Computed values

1. Pm-3m SrTiO3(100) on P4/nmm BiOCl(001): r²SCAN+rVV10 work of interfacial separation 0.56 J m⁻², shortest interfacial contact distance 2.69 Å, interface dipole 0.76 eV
2. monolayer MoSe2 on Zn(10-10): r²SCAN+rVV10 with HSE06 band edges (remark: this method failed a lab check: a barrier's change between two contacts, against spectra) Schottky barrier to the conduction band 0.713 eV, Schottky barrier to the valence band 1.092 eV